DFT results

SnHgCs2Te4 (I-42m, no. 121); DFT-PBEsol (remark: doubtful); static dielectric constant ε<sub>0</sub> 11.8
AlPOS3 (P1); DFT-PBEsol; static dielectric constant ε<sub>0</sub> 6.9
YInN<sub>2</sub> (#122); DFT-PBEsol; static dielectric constant ε<sub>0</sub> 12.1
KNa<sub>2</sub>AuSe<sub>2</sub> (#58); DFT-r2SCAN; static dielectric constant ε<sub>0</sub> 9.8
ordered Mg<sub>0.5</sub>Zn<sub>0.5</sub>S<sub>0.25</sub>Se<sub>0.75</sub> (#156), +2% uniaxial strain along [11-20], other dimensions held; DFT-PBEsol; static dielectric constant ε<sub>0</sub> 9.0
ordered K<sub>0.5</sub>Na<sub>0.5</sub>SbO<sub>2</sub> (#5); DFT-PBEsol; static dielectric constant ε<sub>0</sub> 10.0
Rb<sub>2</sub>CaThSe<sub>4</sub> (#10); DFT-PBEsol; static dielectric constant ε<sub>0</sub> 11.0
BaPtTeO<sub>6</sub> (#149); r2SCAN+D3(BJ); static dielectric constant ε<sub>0</sub> 9.2
ordered Li<sub>3</sub>Sb<sub>0.75</sub>As<sub>0.25</sub> (#221); DFT-PBEsol (remark: doubtful); static dielectric constant ε<sub>0</sub> 24.0
Rb<sub>3</sub>CdH<sub>5</sub> (#140), +1.6% biaxial strain in the (001) plane; DFT-PBEsol; static dielectric constant ε<sub>0</sub> 9.7
NaLuRuH<sub>6</sub> (#216), +2.25% shear strain between [110] and [001]; DFT-r2SCAN; static dielectric constant ε<sub>0</sub> 12.4
ordered Cs<sub>0.2</sub>K<sub>0.8</sub>H (#12), -1.5% biaxial strain in the (001) plane; DFT-PBEsol; static dielectric constant ε<sub>0</sub> 9.2
CaZrSi<sub>2</sub>O<sub>7</sub> (#5); DFT-r2SCAN; static dielectric constant ε<sub>0</sub> 11.1
LiCd<sub>2</sub>GaTe<sub>4</sub> (#121); DFT-PBEsol (remark: doubtful); static dielectric constant ε<sub>0</sub> 10.9
Ba<sub>4</sub>N<sub>2</sub>HBr (#166), -1.5% biaxial strain in the (0001) plane; DFT-r2SCAN; static dielectric constant ε<sub>0</sub> 47.4
ordered KBeAs<sub>0.25</sub>P<sub>0.75</sub> (#44); DFT-PBEsol (remark: doubtful); static dielectric constant ε<sub>0</sub> 9.7
GaGeO<sub>3</sub> (#162), -3.6% uniaxial strain along [11-20]; DFT-r2SCAN; static dielectric constant ε<sub>0</sub> 9.0
ordered Sr<sub>0.5</sub>Ca<sub>0.5</sub>Al<sub>2</sub>O<sub>4</sub> (#6); DFT-PBEsol; static dielectric constant ε<sub>0</sub> 10.7
RhScAl<sub>2</sub>S<sub>6</sub> (#148); r2SCAN+D3(BJ); static dielectric constant ε<sub>0</sub> 17.3
AgCuAl<sub>2</sub>O<sub>4</sub> (#187), -1.2% biaxial strain in the (0001) plane; LDA+U; static dielectric constant ε<sub>0</sub> 9.7
ordered Mg<sub>1.5</sub>Zn<sub>0.5</sub>GeO<sub>4</sub> (#166); DFT-PBEsol; static dielectric constant ε<sub>0</sub> 9.8
In<sub>2</sub>Ga<sub>4</sub>AlP<sub>7</sub> (#44), +1% uniaxial strain along [100]; DFT-r2SCAN; static dielectric constant ε<sub>0</sub> 11.6
Mg4GeSiO8 (P3m1); DFT-PBEsol; static dielectric constant ε<sub>0</sub> 8.3
K<sub>2</sub>Ag<sub>2</sub>TiS<sub>4</sub> (#21); DFT-PBEsol; static dielectric constant ε<sub>0</sub> 11.8
CuGaSTe (#24), on the lattice of CuAlSTe; DFT-r2SCAN (remark: doubtful); static dielectric constant ε<sub>0</sub> 12.2
TiGe<sub>2</sub>O<sub>6</sub> (#162); DFT-PBEsol; static dielectric constant ε<sub>0</sub> 36.6
Na<sub>2</sub>HgSiS<sub>4</sub> (#121); DFT-PBEsol; static dielectric constant ε<sub>0</sub> 9.4
ordered Mg<sub>0.6</sub>Zn<sub>0.4</sub>S<sub>0.6</sub>Se<sub>0.4</sub> (#160), -0.75% uniaxial strain along [1-100]; DFT-PBEsol; static dielectric constant ε<sub>0</sub> 8.0
NaTlSe<sub>2</sub>S (#8); SG4 (remark: doubtful); static dielectric constant ε<sub>0</sub> 22.4
Ag6N2O6SeS (R3); DFT-PBEsol (remark: doubtful); static dielectric constant ε<sub>0</sub> 8.9
MgAl2Te4 (I-4); N12; static dielectric constant ε<sub>0</sub> 9.3
ZnSiO<sub>3</sub> (#161); DFT-r2SCAN; static dielectric constant ε<sub>0</sub> 24.2